Crystal, Symmetry, Functional, Result
C₂₂H₂₈Cl₆O₂Sn₂, P-1, r2SCAN+rVV10, average Bader volume per Sn atom 15.6 Å³; average Bader volume per H atom 6.4 Å³; average Bader volume per C atom 9.8 Å³; average Bader volume per O atom 11.9 Å³; average Bader volume per Cl atom 33.2 Å³
KSi, P-43n, r2SCAN, average Bader volume per K atom 24.5 Å³; average Bader volume per Si atom 38.3 Å³
CuLaRhZn, R3m, r2SCAN, average Bader volume per La atom 23.0 Å³; average Bader volume per Rh atom 22.5 Å³; average Bader volume per Cu atom 17.0 Å³; average Bader volume per Zn atom 15.7 Å³
CuGe₃La, Cmmm, r2SCAN, average Bader volume per La atom 22.1 Å³; average Bader volume per Cu atom 14.3 Å³; average Bader volume per Ge atom 21.4 Å³
Cu₃LiS₄Ti, P-43m, r2SCAN, average Bader volume per Li atom 3.9 Å³; average Bader volume per Cu atom 14.2 Å³; average Bader volume per Ti atom 9.2 Å³; average Bader volume per S atom 27.1 Å³
NaIBr4, C2/c, r2SCAN+rVV10, average Bader volume per Na atom 9.6 Å³; average Bader volume per I atom 29.6 Å³; average Bader volume per Br atom 40.4 Å³
Br₆KVY, P-31c, r2SCAN+U+rVV10, average Bader volume per K atom 21.9 Å³; average Bader volume per Y atom 14.7 Å³; average Bader volume per V atom 12.4 Å³; average Bader volume per Br atom 40.5 Å³
Au₂PtSn₄, C2/m, r2SCAN, average Bader volume per Pt atom 23.0 Å³; average Bader volume per Au atom 25.0 Å³; average Bader volume per Sn atom 22.2 Å³
C₈H₁₄CuN₄O₈, P2₁/c, r2SCAN+rVV10, average Bader volume per Cu atom 9.7 Å³; average Bader volume per C atom 9.0 Å³; average Bader volume per O atom 17.1 Å³; average Bader volume per N atom 11.9 Å³; average Bader volume per H atom 3.0 Å³
LaNiIn2, Cmcm, r2SCAN, average Bader volume per La atom 23.8 Å³; average Bader volume per Ni atom 18.0 Å³; average Bader volume per In atom 24.5 Å³
InNZr₂, P6₃/mmc, r2SCAN, average Bader volume per Zr atom 14.9 Å³; average Bader volume per In atom 27.4 Å³; average Bader volume per N atom 12.7 Å³
Co₃Ni, Pmmn, r2SCAN, average Bader volume per Co atom 10.5 Å³; average Bader volume per Ni atom 10.8 Å³
CuMgZn₁₁, C2/m, r2SCAN, average Bader volume per Mg atom 6.9 Å³; average Bader volume per Cu atom 14.1 Å³; average Bader volume per Zn atom 15.4 Å³
Mg5Sn2Si2, Cmce, r2SCAN, average Bader volume per Mg atom 7.1 Å³; average Bader volume per Sn atom 41.7 Å³; average Bader volume per Si atom 36.1 Å³
YNi2Ge, R-3m, r2SCAN, average Bader volume per Y atom 15.8 Å³; average Bader volume per Ni atom 15.9 Å³; average Bader volume per Ge atom 18.4 Å³
In₈Mg₂Pt, P4/mmm, r2SCAN, average Bader volume per Mg atom 8.5 Å³; average Bader volume per Pt atom 25.2 Å³; average Bader volume per In atom 27.1 Å³
Pd6Ag2S, Fm-3m, r2SCAN, average Bader volume per Pd atom 16.4 Å³; average Bader volume per Ag atom 17.1 Å³; average Bader volume per S atom 11.7 Å³
IrLa₄SeTe₂, P2/m, r2SCAN+rVV10, average Bader volume per La atom 23.5 Å³; average Bader volume per Ir atom 35.8 Å³; average Bader volume per Te atom 42.3 Å³; average Bader volume per Se atom 33.3 Å³
AgAl₃La₃Si₂, P-62m, r2SCAN, average Bader volume per La atom 22.8 Å³; average Bader volume per Ag atom 25.8 Å³; average Bader volume per Al atom 18.1 Å³; average Bader volume per Si atom 28.6 Å³
AgCuGa₂Y₂, P3m1, r2SCAN, average Bader volume per Y atom 16.0 Å³; average Bader volume per Cu atom 20.1 Å³; average Bader volume per Ag atom 24.3 Å³; average Bader volume per Ga atom 22.3 Å³
pyrochlore Ce₂La₂O₇, -, r2SCAN, average Bader volume per La atom 18.8 Å³; average Bader volume per Ce atom 16.2 Å³; average Bader volume per O atom 15.0 Å³
Al₅Cu₅Sc₂, Pmmm, r2SCAN, average Bader volume per Sc atom 12.2 Å³; average Bader volume per Cu atom 19.7 Å³; average Bader volume per Al atom 11.8 Å³
CrMoPt₁₄, P4/mmm, r2SCAN, average Bader volume per Mo atom 11.8 Å³; average Bader volume per Cr atom 9.2 Å³; average Bader volume per Pt atom 15.8 Å³
B₄Ni₄Sr, P4₂/n, r2SCAN, average Bader volume per Sr atom 15.8 Å³; average Bader volume per Ni atom 11.2 Å³; average Bader volume per B atom 9.2 Å³
F₁₂HgSb₂, P-1, r2SCAN+rVV10, average Bader volume per Hg atom 17.6 Å³; average Bader volume per Sb atom 8.3 Å³; average Bader volume per F atom 14.6 Å³
AgLa₂Ni, P4/mmm, r2SCAN, average Bader volume per La atom 23.6 Å³; average Bader volume per Ni atom 22.9 Å³; average Bader volume per Ag atom 28.9 Å³
AuBa₃Pt₂, Cmmm, r2SCAN, average Bader volume per Ba atom 25.2 Å³; average Bader volume per Pt atom 32.9 Å³; average Bader volume per Au atom 32.5 Å³
Br₆Cs₂U, Fm-3m, r2SCAN+U, average Bader volume per Cs atom 41.1 Å³; average Bader volume per U atom 19.9 Å³; average Bader volume per Br atom 41.6 Å³
P₃V₄, Cmcm, r2SCAN, average Bader volume per V atom 9.8 Å³; average Bader volume per P atom 17.8 Å³
CoSc₂, I4/mcm, r2SCAN, average Bader volume per Sc atom 14.2 Å³; average Bader volume per Co atom 27.8 Å³
F₅LaRa, C2/c, r2SCAN, average Bader volume per Ra atom 27.5 Å³; average Bader volume per La atom 17.5 Å³; average Bader volume per F atom 15.2 Å³
Li₂MgO₆Pt₂, C2/m, r2SCAN, average Bader volume per Li atom 3.2 Å³; average Bader volume per Mg atom 4.6 Å³; average Bader volume per Pt atom 12.6 Å³; average Bader volume per O atom 13.2 Å³